Calculated properties

A Zn atom (bonded to 3 O; 3.28 Å from the defect) at an O vacancy holding one H (charge -1; as H on metal; the missing O was bonded to 2 Ga and 1 Zn; nearest metals Ga at 2.0 Å, Ga at 2.2 Å, In at 2.6 Å, Zn at 2.6 Å and Ga at 3.3 Å) in InGaZnO4 (amorphous, low density, 5.24 g/cm³) was studied in HSE06 on r²SCAN geometries (remark: such values missed their lab check; a learned potential made the glass; it may ionize in a larger cell; metals trap two of the electrons, and in HSE06 such forms are almost never as stable as charge +1), where its quadrupole coupling C_Q of ⁶⁷Zn equals 52.0 MHz.